crystal, symmetry, case, functional, remark, maximum magnetic moment per atomic site [μ_B]
W, "Im-3m, no. 229", "unsupported 1.11-nm-thick nanosheet with (100) faces, made, 7 atomic layers", PBEsol on rescaled r2SCAN geometries, the relaxation wasn't fully converged; functionals differ widely on its moments, 0.00